Computed values

## BaIrSbO6 [P312]
HSE06 results
calculated band-gap energy: 1.51 eV

## SnGe2SiO8 [Cmmm], neutral oxygen vacancy (next to 2 Ge and 1 Sn), 24-atom supercell, elemental reference states
SevenNet-l3i5 (machine-learned potential) results
formation energy E_f: 3.63 eV

## Au5Ag [P-62m], (10-10) surface, thickness t = 4.3 Å
PBEsol results
remark: doubtful
E_vac − E_F: 5.36 eV

## Zn5S4Te [I-4], (100) surface, thickness t = 8.7 Å
HISS results
calculated minimum direct energy gap: 3.244 eV

## Sc2RhGa8 [Cmmm], yttrium-for-scandium substitution, 1-in-6 replacement
BEEF-vdW results
remark: doubtful: it includes the strain energy of another functional's geometry
substitution energy: -0.19 eV

## Pt2CuAl [I4/mmm], tin-for-aluminum substitution, 1-in-8 replacement
HSE06 results
electronic density of states near the Fermi level (within about 0.4 eV): 0.189 states/eV per atom

## Ca2AuZn2As3 [P63/mmc], phosphorus-for-arsenic substitution (3-fold site), 1-in-18 replacement
r2SCAN results
calculated E_LUMO − E_HOMO: 0.000 eV

## Ti3VMn4 [P4/mmm], neutral Mn-on-V antisite, 32-atom cell
PBEsol results
remark: doubtful: the average over energy may be far from the value at the Fermi level itself, and can even change the other way
electronic density of states near the Fermi level (within about 0.4 eV): 0.944 states/eV per atom

## pyrite PtN2, chromium-for-platinum substitution, 1-in-8 replacement
r2SCAN-L results
substitution energy: -1.23 eV

## Sc4SnBiN2 [P-6m2], P substituting for N, 1 in 8
r2SCAN+D3(BJ) results
electronic density of states near the Fermi level (within about 0.4 eV): 0.424 states/eV per atom

## SrCaTe4 [P4/nbm], (100) surface, thickness t = 6.8 Å
HSE06 results
EA: 3.69 eV

## Hg2Mo2O7 [P-1], W substituting for Mo (site 1 of 2), 1 in 8
SOGGA11 results
remark: doubtful: it includes the strain energy of another functional's geometry
substitution energy: -0.57 eV

## CaH2PbO2Br2 [Cm], nitrogen-for-oxygen substitution (3-fold site), 1-in-8 replacement
LDA results
total spin magnetic moment of the cell: 1 μ_B
largest single-site spin moment (m_max): 0.493 μ_B

## ZrMnGe2 [P4/nmm], (101) surface, 10.4 Å film
r2SCAN results
remark: doubtful
electronic density of states near the Fermi level (within about 0.2 eV): 0.499 states/eV per atom
spin polarisation of the electronic states near the Fermi level: 15.49 %
largest single-site spin moment (m_max): 3.968 μ_B

## Ta4Nb4AsP7 [Cm], molybdenum-for-tantalum substitution (site 2 of 4), 1-in-8 replacement
r2SCAN-L results
electronic density of states near the Fermi level (within about 0.4 eV): 0.271 states/eV per atom

## Ti2TaMn3 [P4/mmm], (110) surface, 6.3 Å film
WC results
remark: doubtful
net magnetization: 0.63 μB/atom

## ZrPd2Sb [P63/mmc], neutral antisite antimony on the palladium sublattice, 32-atom supercell, elemental reference states
r2SCAN+SOC results
remark: doubtful: it includes the strain energy of another functional's geometry
formation energy E_f: 2.27 eV

## PtAuGa2 [P-3m1], Si substituting for Ga, 16.7% Si
HISS results
electronic density of states near the Fermi level (within about 0.4 eV): 0.321 states/eV per atom

## Pt5S5Se4Te [P3m1], neutral antisite sulfur on the platinum sublattice (site 1 of 5), 45 atoms/cell
HISS results
electronic density of states near the Fermi level (within about 0.4 eV): 0.119 states/eV per atom

## CoNi2Cu5 [R3m], (11-20) surface, thickness t = 3.7 Å
r2SCAN+rVV10 results
E_vac − E_F: 4.42 eV

## diamond cubic Si, molybdenum at a substitutional site, 1-in-54 replacement
r2SCAN results
remark: doubtful
largest single-site spin moment (m_max): 1.225 μ_B

## MgO [P3m1], nitrogen-for-oxygen substitution (site 4 of 6), 1-in-24 replacement
AM05 results
total spin magnetic moment of the cell: 1 μ_B
largest single-site spin moment (m_max): 0.780 μ_B

## Pt7Cu [Fm-3m], aluminum-for-copper substitution, 1-in-4 replacement
OFR2 results
remark: doubtful: it includes the strain energy of another functional's geometry
substitution energy: -2.37 eV

## TiO2(B) [C2/m], vanadium-for-titanium substitution (5-fold site), 1-in-12 replacement
r2SCAN+rVV10 results
remark: doubtful: it includes the strain energy of another functional's geometry
substitution energy: 2.17 eV

## Cd5Zn2Se3Te4 [P1], neutral fluorine in an interstitial position, 28-atom supercell, elemental reference states
vdW-DF3-opt1 results
remark: doubtful: it includes the strain energy of another functional's geometry
formation energy E_f: -2.05 eV

## TiNb2Pt [P42/mmc], hafnium-for-titanium substitution, 1-in-8 replacement
r2SCAN+SOC results
electronic density of states near the Fermi level (within about 0.4 eV): 0.795 states/eV per atom

## Pb2GeBr6 [P-31m]
rVV10 results
volume: 33.8 Å³/atom

## Ag2PdF4, (010)-oriented slab, slab thickness of about 9 Å, indexed in the ordered cell, F atoms nearest the surface replaced with H
r2SCAN-L results
VBM depth below vacuum: 5.66 eV

## DyH2 [Fm-3m], (110) surface, 3.7 Å film
PBEsol results
net magnetization: 1.65 μB/atom

## In3GaSe2S2 [Pm]
r2SCAN+D3(BJ) results
calculated minimum direct energy gap: 1.066 eV

## PtGaSi, (101)-oriented slab, slab thickness of about 10 Å, indexed in the ordered cell, Ga atoms nearest the surface replaced with Al
HSE06 results
remark: doubtful
electronic density of states near the Fermi level (within about 0.2 eV): 0.395 states/eV per atom

## YbCuSb2 [P4/nmm], (101) surface, 11.7 Å film
PBEsol results
electronic density of states near the Fermi level (within about 0.2 eV): 1.367 states/eV per atom